Calculated properties

LAK on r2SCAN geometries run on amorphous In-Ga-Zn oxide (In:Ga:Zn = 4:2:3), Zn atom (neighbours O at 1.89, 2.00, 2.02 and 2.03 Å; nearest metal Zn at 2.76 Å; 5.36 Å from the defect) at an O vacancy holding one H (charge 0; as H on metal; the missing O was bonded to 2 In and 2 Zn; nearest metals In at 1.9 Å, Zn at 2.2 Å, In at 2.3 Å, Zn at 2.3 Å and In at 3.3 Å) (remark: not checked against measurements; a learned potential made the glass; the isotropic part lacks core polarization; this form is never the stable one in HSE06) finished: isotropic ⁶⁷Zn hyperfine coupling = 6.2 MHz, principal ⁶⁷Zn hyperfine value (smallest in size) = 5.6 MHz, principal ⁶⁷Zn hyperfine value (middle in size) = 5.9 MHz, principal ⁶⁷Zn hyperfine value (largest in size) = 7.2 MHz
HSE06 on r2SCAN geometries run on amorphous In-Ga-Zn oxide (In:Ga:Zn = 1:1:2), Zn atom (neighbours O at 1.96 and 2.01 Å; H at 1.63 Å; nearest metal Zn at 2.64 Å; 1.63 Å from the defect) at an O vacancy with one H 2.1 Å away (charge 0; as H on metal; the missing O was bonded to 1 In, 1 Ga and 2 Zn; the metals nearest to the vacant site are Zn at 1.6 Å, Zn at 1.9 Å, In at 2.2 Å, Ga at 3.0 Å and Ga at 3.5 Å) (remark: not checked against measurements; a learned potential made the glass; it may ionize in a larger cell; the isotropic part lacks core polarization; this form is never the stable one in HSE06) finished: isotropic ⁶⁷Zn hyperfine coupling = 182 MHz, principal ⁶⁷Zn hyperfine value (smallest in size) = 169 MHz, principal ⁶⁷Zn hyperfine value (middle in size) = 169 MHz, principal ⁶⁷Zn hyperfine value (largest in size) = 206 MHz
LAK on r2SCAN geometries run on amorphous form of InGaZnO4, Zn atom (neighbours O at 1.92, 2.00, 2.01 and 2.02 Å; nearest metal Zn at 2.92 Å; 3.98 Å from the defect) at an O vacancy with one H 2.9 Å away (charge 0; as H on metal; the missing O was bonded to 3 In and 1 Ga; the metals nearest to the vacant site are In at 1.8 Å, In at 2.2 Å, Ga at 2.2 Å, In at 3.4 Å and In at 3.6 Å) (remark: not checked against measurements; a learned potential made the glass; it may ionize in a larger cell; the isotropic part lacks core polarization; this form is never the stable one in HSE06) finished: isotropic ⁶⁷Zn hyperfine coupling = 14.8 MHz, principal ⁶⁷Zn hyperfine value (smallest in size) = 14.1 MHz, principal ⁶⁷Zn hyperfine value (middle in size) = 14.4 MHz, principal ⁶⁷Zn hyperfine value (largest in size) = 15.9 MHz